HISS+SOC predicts that MgHfAs₂(112̄0) in R3̄m (7.6 Å thick film) has a calculated minimum direct energy gap of 1.012 eV.
HSE06 predicts that a two-dimensional crystal of Mo₂SeTe₃ in C2/m (1 layer thick) has a calculated minimum direct energy gap of 1.588 eV.
PBEsol gives RbPS₃(110) in Immm (10.7 Å thick film) a calculated minimum direct energy gap of 1.838 eV.
SOGGA predicts that the (11-20) surface of Cd3HgZnS5 in R3m (4.1 Å film) has a calculated minimum direct energy gap of 1.984 eV.
HISS+SOC gives Ga₃Al₂PAs₄(010) in Cm (6.0 Å thick film) a calculated minimum direct energy gap of 1.334 eV.
HSE06 predicts that a two-dimensional crystal of PbFCl-type PbFI (number of layers: 2) has a calculated minimum direct energy gap of 2.947 eV.
evGW0@r2SCAN gives In₂TeSe in P6₃mc a calculated minimum direct energy gap of 1.167 eV.
PBEsol predicts that In₄GaAsSb₄(100) in I4̄m2 (9.0 Å thick film) has a calculated minimum direct energy gap of 0.516 eV.
PBEsol gives the (001) surface of Na4SnSe4 in P-421c (14.5 Å film) a calculated minimum direct energy gap of 1.606 eV.
HSE06 gives CdHgZnS₃(100) in P2₁ (18.1 Å thick film) a calculated minimum direct energy gap of 2.169 eV.
HSE12 gives the (100) surface of Cs2BaI4 in C2/m (13.4 Å film) a calculated minimum direct energy gap of 4.976 eV.
HSE06 gives bismuth indate (BiInO₃) in Pna2₁ a calculated minimum direct energy gap of 4.364 eV.